First-principles data

| compound | symmetry | case | method | remark | result |
|---|---|---|---|---|---|
| Al5 Co2 | P6_3/mmc | +1.6% (0001) biaxial strain | WC | - | DOS within ~0.4 eV of EF 0.288 states/eV per atom |
| Cu3 Li1 O2 | Pn-3m | - | r2SCAN+rVV10 | - | DOS within ~0.4 eV of EF 0.732 states/eV per atom |
| Be12Cr | I4/mmm | - | DFT-PBE | - | DOS within ~0.4 eV of EF 0.198 states/eV per atom; spin polarization ratio near the Fermi energy -7.41 %; largest on-site spin moment 1.796 Bohr magnetons |
| Co1 In3 | P4_2/mnm | -0.75% (001) biaxial strain | SCAN | - | DOS within ~0.4 eV of EF 0.395 states/eV per atom |
| La4Al3FeO12 | Im-3m | +1.2% biaxial strain in the (001) plane | DFT-PBE | doubtful | DOS within ~0.4 eV of EF 0.188 states/eV per atom; spin polarization ratio near the Fermi energy -96.12 % |
| HfRu3AlN3 | P-6m2 | on the lattice of HfTi3AlN3 | LAK | - | DOS within ~0.4 eV of EF 0.491 states/eV per atom |
| KCo2In9 | P6/mmm | +3% biaxial strain in the (10-10) plane | DFT (r2SCAN) | - | DOS within ~0.4 eV of EF 0.365 states/eV per atom; E_strain 12.33 meV/atom; ⟨σ∥⟩ (tension positive) 2.633 GPa |
| monoclinic Nb6C5 | C2/m | +4.5% (010) biaxial strain | DFT-PBEsol | - | DOS within ~0.4 eV of EF 0.353 states/eV per atom; E_strain 71.55 meV/atom; ⟨σ∥⟩ (tension positive) 19.94 GPa |
| Fe2 Mn1 Ni9 | P-3m1 | +4.5% (0001) biaxial strain, out-of-plane dimension fixed | DFT-PBE | - | DOS within ~0.4 eV of EF 0.889 states/eV per atom; spin polarization ratio near the Fermi energy -49.98 %; largest on-site spin moment 3.506 Bohr magnetons; E_strain 55.15 meV/atom; ⟨σ∥⟩ (tension positive) 15.50 GPa |
| Ge1 Si3 W2 | C2/m | +1% uniaxial strain parallel to [100] | DFT-PBE | - | DOS within ~0.4 eV of EF 0.165 states/eV per atom |
| Ni1 Pt7 Si8 | Pm | - | DFT-PBEsol | - | DOS within ~0.4 eV of EF 0.266 states/eV per atom |
| Co8 Nb3 Ta1 | R3m | -0.8% uniaxial strain parallel to [0001] | DFT-PBE | - | DOS within ~0.4 eV of EF 1.544 states/eV per atom; spin polarization ratio near the Fermi energy -4.64 %; largest on-site spin moment 0.214 Bohr magnetons; E_strain 0.990 meV/atom; axial stress under uniaxial loading (tensile positive) -2.800 GPa |
| Co1 Ni6 Pt1 Si8 | Pm | - | DFT (LDA) | - | DOS within ~0.4 eV of EF 0.279 states/eV per atom |
| Se3 Te1 | Fmmm | - | DFT (r2SCAN) | - | DOS within ~0.4 eV of EF 0.478 states/eV per atom; relative energy vs. Cmmm ordering 9.050 meV/atom |
| NaGaTe2 | I4/mcm | on the lattice of AgGaTe2 | DFT-PBEsol | doubtful | DOS within ~0.4 eV of EF 0.287 states/eV per atom |
| PtSi | Pnma | on the lattice of TiSi | DFT-PBE | - | DOS within ~0.4 eV of EF 0.478 states/eV per atom |
| Ge1 Ni3 Si2 | Pm | +2% strain along the [001] axis, no transverse cell relaxation | DFT (LDA) | - | DOS within ~0.4 eV of EF 0.308 states/eV per atom; E_strain 4.466 meV/atom; axial stress under uniaxial loading (tensile positive) 5.795 GPa |
| Nb3 O8 Ta1 | Cmmm | +1% (001) biaxial strain | DFT-PBE | - | DOS within ~0.4 eV of EF 0.452 states/eV per atom; ⟨σ∥⟩ (tension positive) 2.935 GPa |
| Al8 Co1 Cu3 | C2 | - | DFT-PBE | - | DOS within ~0.4 eV of EF 0.392 states/eV per atom |
| LiMn4O8 | R-3m | +1% uniaxial strain along [0001] | DFT-PBEsol | doubtful | DOS within ~0.4 eV of EF 0.311 states/eV per atom; spin polarization ratio near the Fermi energy -98.77 % |
| Sc3Al2B3N8 | Pmm2 | - | PBE+D3(BJ) | - | DOS within ~0.4 eV of EF 0.066 states/eV per atom |
| Ge1 Ir4 Pd4 Si7 | Pm | [010]–[001] shear strain: +4.5% | DFT-PBE | - | DOS within ~0.4 eV of EF 0.261 states/eV per atom; E_strain 7.464 meV/atom; tangential stress 3.518 GPa |
| Co6 Ge5 Si1 Ti1 | P6mm | - | DFT (LDA) | - | DOS within ~0.4 eV of EF 0.786 states/eV per atom; largest on-site spin moment 0.000 Bohr magnetons |
| Co7 Si4 | P-6m2 | without spin polarization | DFT-PBE | doubtful: the average over energy may be far from the value at the Fermi level itself, and can even change the other way | DOS within ~0.4 eV of EF 1.110 states/eV per atom |